First-principles data

hydroxylated monoclinic HfO2(-111), with 2.3 terminal OH, 2.3 bridging OH and 2.3 H2O per nm², reaction O-H* + SiMe3(NMe2) → O-SiMe3* + HNMe2 (first ligand exchange), A_cell = 1.31 nm² | rev-vdW-DF2//r2SCAN+rVV10 (remark: r2SCAN+rVV10 missed its lab check on barriers; a higher saddle may lie on the way; a lower path may exist; includes a rearrangement after desorption) | overall activation energy (maximum energy increase from any state to any later state, including desorption) 0.53 eV
hydroxylated m-ZrO2(001) with 7.5 bridging OH groups per nm², reaction O-H* + ZrCp(NMe2)3 → O-Zr(C5H5)(NMe2)2* + HNMe2 (first ligand exchange), in-plane supercell area 1.07 nm² | rev-vdW-DF2//r2SCAN+rVV10 (remark: r2SCAN+rVV10 missed its lab check on barriers; includes a rearrangement after desorption) | overall activation energy, largest rise from any state to a later one, with desorption included 0.10 eV
(111) surface of aluminum carrying 0.9 I per nm² on the terrace, etch step *AlI + *I → AlI2(g) (the Al is an adatom, and takes I from the terrace), 1.10 nm² slab cell | r2SCAN+rVV10 (remark: not checked against measurements; the open-shell product is less sure; the saddle may be that of another motion) | overall energy barrier, desorption included (largest energy rise from any state to any later state) 2.43 eV
outward S diffusion at Al-terminated θ-CuAl2(001), 1.4 S atoms/nm², from its most stable site 2.15 to 5 Å deep to that on the surface | rev-vdW-DF2 (remark: not checked against measurements) | overall classical barrier height (ZPE excluded) 0.55 eV
Ge(111), with one H on each top Ge atom, etch step (*Ge)GeH3 + H(g) → *Ge• + GeH4(g) (H• breaking the last Ge-Ge back bond; once the site has reacted with 2 H2), 1.25 nm² cell | rev-vdW-DF2//r2SCAN+rVV10 (remark: r2SCAN+rVV10 missed its lab check on barriers; no saddle was found; semilocal DFT tends to lower or remove radicals' barriers) | overall activation energy (maximum energy rise from any state to any later state, desorption included) 0.27 eV
hydroxylated (0001) surface of α-Al2O3 with a bridging OH density of 15.3 nm⁻², reaction O-H* + Hf(OtBu)4 → O-Hf(OtBu)3* + tBuOH (first ligand exchange), in-plane supercell area 1.37 nm² | HSE06-D3(BJ)//r2SCAN+rVV10 (remark: r2SCAN+rVV10 missed its lab check on barriers) | overall activation energy, largest rise from any state to a later one, with desorption included 0.45 eV
a-SiO2 (4.1 OH/nm²), reaction O-H* + SiH3(NiPr2) → O-SiH2(NiPr2)* + H2 (first ligand exchange), A_cell = 1.45 nm² | HSE06-D3(BJ)//r2SCAN+rVV10 with a CCSD(T) cluster correction (remark: r2SCAN+rVV10 missed its lab check on barriers; includes a rearrangement after desorption; one patch of a glass that a learned potential made) | overall activation energy (maximum energy increase from any state to any later state, including desorption) 1.57 eV
inward diffusion of H at the Si-terminated NiSi2(111) surface, 2.0 H atoms/nm², from its most stable site on the surface to that up to 2.58 Å deep | rev-vdW-DF2 (remark: not checked against measurements) | overall classical barrier height (ZPE excluded) 1.68 eV | ZPE correction to E_a -0.06 eV | ν_0(300 °C) 7.9e+12 s⁻¹